Computed values

r2SCAN+rVV10 predicts that Bi2 Mg1 Sr2 [Cmc2_1] (absolute temperature 300 K) has a lattice thermal conductivity κ_L in the a direction of 2.0 W/m·K, a lattice thermal conductivity along [010] of 1.2 W/m·K and a lattice part of the thermal conductivity along c of 1.4 W/m·K.
DFT-r2SCAN predicts that Ru-1212 (RuGd-1212) [P4/mbm] (absolute temperature 300 K) (remark: metallic, and in good metals electrons carry most of the heat; the lattice part leaves out scattering by electrons, so may be too high) has a lattice thermal conductivity κ_L in the a direction of 4.2 W/m·K, a lattice thermal conductivity along [010] of 4.2 W/m·K and a lattice part of the thermal conductivity along c of 2.1 W/m·K.
DFT-r2SCAN gives Ba1 Cu1 O7 Te2 [Ama2] (absolute temperature 300 K) a phonon thermal conductivity (κ_ph) of 4.4 W/m·K, an isotopically pure κ_ph of 4.4 W/m·K, a lattice thermal conductivity at a grain size of 100 nm of 3.1 W/m·K, a thermal diffusivity of the lattice of 1.9 mm²/s, an isochoric volumetric heat capacity of 2.29 MJ/(m³ K) and a heat-capacity-weighted anharmonic linewidth-to-frequency ratio in percent of 2.0.
r2SCAN+rVV10 predicts that CsGdS2 [P63/mmc] (at 600 K) has a lattice thermal conductivity κ_L in the a direction of 2.1 W/m·K, a lattice thermal conductivity along [010] of 2.1 W/m·K and a lattice part of the thermal conductivity along c of 1.2 W/m·K.
r2SCAN+U predicts that beta′-lithium nickel phosphate (absolute temperature 600 K) has a lattice thermal conductivity κ_L in the a direction of 4.6 W/m·K, a lattice thermal conductivity along [010] of 4.5 W/m·K and a lattice part of the thermal conductivity along c of 4.9 W/m·K.
DFT-r2SCAN gives orthorhombic lanthanum gallium oxide [Pnma] (absolute temperature 600 K) a phonon thermal conductivity (κ_ph) of 2.6 W/m·K, an isotopically pure κ_ph of 2.6 W/m·K, a lattice thermal conductivity at a grain size of 100 nm of 2.3 W/m·K, a thermal diffusivity of the lattice of 0.80 mm²/s, an isochoric volumetric heat capacity of 3.30 MJ/(m³ K) and a heat-capacity-weighted anharmonic linewidth-to-frequency ratio in percent of 6.8.
r2SCAN+rVV10 predicts that S2 Se2 V1 W1 [P-6m2] (absolute temperature 300 K) has a lattice thermal conductivity κ_L in the a direction of 83 W/m·K, a lattice thermal conductivity along [010] of 83 W/m·K and a lattice part of the thermal conductivity along c of 1.8 W/m·K.
r2SCAN+U predicts that F6 Ga1 Mo1 [R-3] (absolute temperature 600 K) has a phonon thermal conductivity (κ_ph) of 4.9 W/m·K, an isotopically pure κ_ph of 4.9 W/m·K, a lattice thermal conductivity at a grain size of 100 nm of 4.1 W/m·K, a thermal diffusivity of the lattice of 1.6 mm²/s, an isochoric volumetric heat capacity of 3.08 MJ/(m³ K) and a heat-capacity-weighted anharmonic linewidth-to-frequency ratio in percent of 4.9.